Mo3As [Pm-3n]
functional: PBEsol
density of states within about 0.4 eV of the Fermi energy: 0.661 states/eV per atom
G_H: 97.70 GPa
E_Hill: 259.6 GPa
elastic stiffness coefficient c11: 403.6 GPa
elastic stiffness coefficient c12: 177.2 GPa
elastic stiffness coefficient c44: 88.57 GPa

Pt2IrZr [No. 123]
functional: r2SCAN
density of states within about 0.4 eV of the Fermi energy: 0.519 states/eV per atom

linzhiite (FeSi2), scandium incorporated on the iron sublattice, 12.5% Sc doping
functional: PBEsol
density of states within about 0.4 eV of the Fermi energy: 0.493 states/eV per atom
spin polarisation of the electronic states near the Fermi level: 11.14 %
total spin moment m_s of the cell: 2.175 μB
largest local magnetic moment (spin contribution): 0.370 μB

Cr3Ca2O8 [No. 12], neutral vacancy on the oxygen sublattice (site 2 of 3), supercell of 26 atoms
functional: r2SCAN+rVV10
remark: doubtful: the average over energy may be far from the value at the Fermi level itself, and can even change the other way
density of states within about 0.4 eV of the Fermi energy: 0.290 states/eV per atom

Ir4La2GeSi3 [No. 115], neutral vacancy on the silicon sublattice (5-fold site), supercell of 30 atoms
functional: r2SCAN
density of states within about 0.4 eV of the Fermi energy: 0.464 states/eV per atom

GaY3N [No. 221], neutral vacancy on the yttrium sublattice, supercell of 40 atoms
functional: HISS
density of states within about 0.4 eV of the Fermi energy: 0.292 states/eV per atom

Al3Cu2CoZrSc2 [No. 38], neutral vacancy on the scandium sublattice, supercell of 36 atoms
functional: r2SCAN
density of states within about 0.4 eV of the Fermi energy: 0.779 states/eV per atom

Cu4Pt5 [No. 1]
functional: BEEF-vdW
density of states within about 0.4 eV of the Fermi energy: 0.798 states/eV per atom

Ag3ZnIn8 [Pm-3m]
functional: r2SCAN
density of states within about 0.4 eV of the Fermi energy: 0.374 states/eV per atom

EuZn2SiGe [Cmcm]
functional: HSE06
density of states within about 0.4 eV of the Fermi energy: 0.218 states/eV per atom
spin polarisation of the electronic states near the Fermi level: 20.21 %
largest local magnetic moment (spin contribution): 6.954 μB

Al2Ti5CN2 [No. 166], neutral nitrogen on the carbon site, supercell of 40 atoms
functional: HSE06
density of states within about 0.4 eV of the Fermi energy: 0.342 states/eV per atom

Ga3Pt4ScLa2 [No. 115], neutral gallium on the platinum site (site 2 of 3), supercell of 30 atoms
functional: HSE06
density of states within about 0.4 eV of the Fermi energy: 0.512 states/eV per atom

NbYSi [No. 129]
functional: GAM
density of states within about 0.4 eV of the Fermi energy: 0.801 states/eV per atom

NiGaSi2O6 [R3]
functional: BLYP
density of states within about 0.4 eV of the Fermi energy: 0.308 states/eV per atom
spin polarisation of the electronic states near the Fermi level: -75.76 %
largest local magnetic moment (spin contribution): 1.234 μB

AlIn5N4As2 [No. 156], neutral vacancy on the nitrogen sublattice (site 1 of 4), supercell of 36 atoms
functional: PBEsol
density of states within about 0.4 eV of the Fermi energy: 0.251 states/eV per atom

ScCu2Al3 [P6/mmm], neutral Cu vacancy, 36-atom cell
functional: LDA
density of states within about 0.4 eV of the Fermi energy: 0.316 states/eV per atom

Ti2S3 [No. 163], neutral vacancy on the titanium sublattice (site 3 of 3), supercell of 40 atoms
functional: r2SCAN+D3(BJ)
density of states within about 0.4 eV of the Fermi energy: 0.535 states/eV per atom

Mo5W4 [No. 139], vanadium incorporated on the tungsten sublattice, 8.33% V doping
functional: r2SCAN
density of states within about 0.4 eV of the Fermi energy: 0.534 states/eV per atom

full-Heusler AlFeCo2, copper incorporated on the cobalt sublattice, 1 out of 16
functional: BEEF-vdW
density of states within about 0.4 eV of the Fermi energy: 0.447 states/eV per atom
spin polarisation of the electronic states near the Fermi level: -10.48 %
total spin moment m_s of the cell: 38.99 μB
largest local magnetic moment (spin contribution): 2.755 μB

OsRb2CsO4 [No. 119], iridium incorporated on the osmium sublattice, 1 out of 4
functional: PBEsol
remark: doubtful: two programs disagree under PBEsol
density of states within about 0.4 eV of the Fermi energy: 0.438 states/eV per atom
spin polarisation of the electronic states near the Fermi level: 49.67 %
total spin moment m_s of the cell: 5 μB
largest local magnetic moment (spin contribution): 0.947 μB

Sc5SeS5 [P-1], Hf substituting for Sc (site 2 of 3), 1 in 15
functional: r2SCAN+SOC
density of states within about 0.4 eV of the Fermi energy: 0.379 states/eV per atom

TiAl3-type InPd3, mercury incorporated on the indium sublattice, 1 out of 8
functional: PBEsol
density of states within about 0.4 eV of the Fermi energy: 0.630 states/eV per atom

TaSiC2 [No. 8], germanium incorporated on the carbon sublattice (site 5 of 8), 1 out of 24
functional: HSE06
density of states within about 0.4 eV of the Fermi energy: 0.275 states/eV per atom

Ag5Pb2O6 [P-31m], Al substituting for Pb, 1 in 4
functional: revTPSS
density of states within about 0.4 eV of the Fermi energy: 0.074 states/eV per atom